First-principles data

[HSE06] PbClI (P3m1), sheet, 1 layer (remark: doubtful): ionization potential (IP) = 7.32 eV
[vdW-DF3-opt2] As1 Ba2 Mg1 Sb1, thin film exposing the (100) face, approximately 10 Å thick, indexed in the unit cell of the ordered structure: ionization potential (IP) = 3.74 eV
[HSE06+D3] S4 Te1 Zr1 (C2/m, no. 12), two-dimensional structure, 2L: ionization potential (IP) = 6.24 eV
[PBEsol] wurtzite aluminum monophosphide(11-20) surface, 11.6 Å thick: ionization potential (IP) = 5.78 eV
[HSE06] Ag1 Cs3 K2 Sb2(11-20) surface (R-3m, no. 166), 9.3 Å thick: ionization potential (IP) = 2.68 eV
[r2SCAN+rVV10] In1 Sb1 Sn2 Te5 (Cmc21, no. 36), two-dimensional structure, 2L: ionization potential (IP) = 4.64 eV
[HSE06] Ag1 In1 Mg1 Se3(010) surface (Cm, no. 8), 6.4 Å thick: ionization potential (IP) = 6.15 eV
[LDA] C2 Ge2 Si3 Sn1(110) surface (Fmm2, no. 42), 9.8 Å thick: ionization potential (IP) = 4.76 eV
[HSE06] BiF3 (P-3c1), (0001) surface, 7.2 Å film: ionization potential (IP) = 9.32 eV
[r2SCAN+D4] magnesium boronitride(0001) surface (P63/m, no. 176), 8.9 Å thick: ionization potential (IP) = 5.03 eV
[LDA] 3R-indium(II) selenide, two-dimensional structure, 3L: ionization potential (IP) = 5.72 eV
[r2SCAN+rVV10] Bi1 Hf1 O6 Sr2(010) surface (P21/c, no. 14), 11.9 Å thick: ionization potential (IP) = 5.41 eV
[vdW-DF-C09] Hf2 S7 Se3 Zr3, tin incorporated on the hafnium sublattice (Sn_Hf) (next to 2 S and 4 Se) in a sheet, site fraction 1/4: ionization potential (IP) = 6.21 eV
[r2SCAN+D3(BJ)] Mo3 S2 Se4 (Cm, no. 8), two-dimensional structure, 1L (remark: doubtful): ionization potential (IP) = 5.51 eV
[HSE06] HfTeH2 (R3m), (11-20) surface, 5.3 Å film: ionization potential (IP) = 5.32 eV
[HISS] Fe1 O6 Sb2, thin film exposing the (100) face, thickness ~9 Å, S replacing the outermost O atoms (remark: doubtful: this k-mesh is coarse for a metal): ionization potential (IP) = 6.60 eV
[r2SCAN] Co1 Cs3 H6(110) surface (Fm-3m, no. 225), 12.4 Å thick: ionization potential (IP) = 2.38 eV
[r2SCAN] Rb4 Se1 Te1(11-20) surface (R-3m, no. 166), 8.7 Å thick: ionization potential (IP) = 3.60 eV
[HSE06] As1 Cs1 Pb1(010) surface (R3m, no. 160), 6.5 Å thick: ionization potential (IP) = 3.20 eV
[HISS+SOC] MgCd2S2Te (P3m1), (11-20) surface, 10.6 Å film: ionization potential (IP) = 5.89 eV
[HSE06+D3] Al1 Cd1 Cl4 (P-1, no. 2), two-dimensional structure, 1L: ionization potential (IP) = 7.01 eV
[LDA] Sb2Te5 (C2/m), sheet, 1 layer: ionization potential (IP) = 5.42 eV
[PBEsol] Fr2 Se3(110) surface (Cmc21, no. 36), 19.5 Å thick: ionization potential (IP) = 3.73 eV
[sX-LDA] lithium iodide(110) surface (Fm-3m, no. 225), 10.5 Å thick: ionization potential (IP) = 6.41 eV [experimental value: LiI (Fm-3m): ionisation energy 7.3 eV (photoemission threshold)]
[HISS] AgInSe2 (Pna21), (100) surface, 11.0 Å film: ionization potential (IP) = 6.45 eV
[PBEsol] MgMn2O8, Re substituting for Mn in a sheet, 1 in 6 (remark: doubtful): ionization potential (IP) = 8.49 eV
[LDA+SOC] CaF2-type uranium dinitride(111) surface, 12.1 Å thick: ionization potential (IP) = 5.67 eV
[LDA] I6 Li2 Te1, two-dimensional structure: ionization potential (IP) = 6.55 eV
[HSE06] copper cadmium germanium sulfide(100) surface (I-42m, no. 121), 13.6 Å thick: ionization potential (IP) = 6.53 eV
[PBEsol] orthorhombic KCNS(010) surface, 6.6 Å thick: ionization potential (IP) = 6.17 eV
[PBEsol] S2 Te1 Zn3(10-10) surface (P63mc, no. 186), 6.8 Å thick: ionization potential (IP) = 4.61 eV
[TM] cesium tribromocuprate(II) (I4/mmm, no. 139), (100)-oriented surface, 14.6 Å thick: ionization potential (IP) = 6.06 eV